{"compound": "AlPO4", "space_group": "C2", "experiment": "AlPO4 (phase not stated): optical gap = 8.1 eV", "method": "hybrid DFT (HSE06)", "calculated band gap [eV]": 7.5}
{"compound": "MnPd5", "space_group": "P6/mmm, hexagonal", "method": "DFT (r2SCAN)", "volume [Å³ per atom]": 17}
{"compound": "Ba3Ir2O9", "space_group": "R-3m, rhombohedral", "system": "(0001) facet", "method": "DFT (r2SCAN)", "ionization potential [eV]": 4.2}
{"compound": "Ta2Nb6Ge", "space_group": "R-3", "method": "DFT (r2SCAN)", "net moment [μB per atom]": 0.0}